Task: estimate the BEEF-vdW result for sodium rhenium nitride (Na3ReN3) in P21/c (compare: mixture).
Answer: E_f (BEEF-vdW) -0.344 eV/atom, formation energy uncertainty from the BEEF-vdW ensemble 0.190 eV/atom, uncertainty in the energy above the competing-phase mixture 22 meV per atom and fraction of ensemble samples in which its formation from the competing phases is energetically favourable 92 %

In the lab, MgV2O6 (C2/m) shows a formation enthalpy of -2202 kJ/mol (298 K).
Q: What does BEEF-vdW give for brannerite-type MgV2O6 (compare: structure) (remark: relaxed again to a c axis 25% longer than its try's)?
A: The E_f (BEEF-vdW) is -2.500 eV/atom, the formation energy uncertainty from the BEEF-vdW ensemble is 0.241 eV/atom, the ensemble standard deviation of the energy relative to the lower-energy structure reported in its trial is 8 meV per atom and the ensemble probability of a negative energy relative to the trial's reported lower-energy structure is 2 %.

Q: What does BEEF-vdW give for L21 Pd2ZrAl (compare: structure)?
A: The E_f (BEEF-vdW) is -0.774 eV/atom, the formation energy uncertainty from the BEEF-vdW ensemble is 0.084 eV/atom, the ensemble standard deviation of the energy relative to the lower-energy structure reported in its trial is 51 meV per atom and the ensemble probability of a negative energy relative to the trial's reported lower-energy structure is 63 %.

Measurements on V2B3 (Cmcm) find a formation enthalpy of -345.18 kJ/mol (298 K).
Task: estimate the BEEF-vdW result for vanadium boride (V2B3) in Cmcm (compare: mixture).
Answer: E_f (BEEF-vdW) -0.799 eV/atom, formation energy uncertainty from the BEEF-vdW ensemble 0.106 eV/atom, uncertainty in the energy above the competing-phase mixture 2 meV per atom and fraction of ensemble samples in which its formation from the competing phases is energetically favourable 32 %

Task: estimate the BEEF-vdW result for antiperovskite La3InC (compare: mixture).
Answer: E_f (BEEF-vdW) -0.328 eV/atom, formation energy uncertainty from the BEEF-vdW ensemble 0.114 eV/atom, uncertainty in the energy above the competing-phase mixture 26 meV per atom and fraction of ensemble samples in which its formation from the competing phases is energetically favourable 32 %